formula	space group	theory	computed band gap [eV]
ScGe2SbTe5	P3m1	LDA	0.43